{"compound": "α-cristobalite SiO2(101) slab bearing 4.9 single silanols (≡Si-OH) per square nanometer of surface", "system": "band of the bend of OH bonded to Si (mixed with the Si-O stretch of OH bonded to Si; the lower in wavenumber of 2 such; 3 modes per cell) at the reacting site before the step O-H* + SiH3(NiPr2) → O-SiH3* + HNiPr2, supercell cross-section 1.6 nm²", "method": "r²SCAN+rVV10", "contribution of the assigned motion to the band [%]": 64}
{"compound": "Si(110) with adsorbed H covering the rest of the surface", "system": "band of the rock of CH3 bonded to Si (mixed with the wag of SiH2 bonded to C and Si; Si-C stretch of CH3 bonded to Si; the lower in wavenumber of 2 such; one mode per cell) at the reacting site after the step SiH3CH3(g) → SiH2CH3* + H* (at two bonded surface atoms (bare Si and bare Si)), supercell cross-section 1.3 nm²", "method": "r²SCAN+rVV10", "remark": "the product may have lower forms", "contribution of the assigned motion to the band [%]": 40}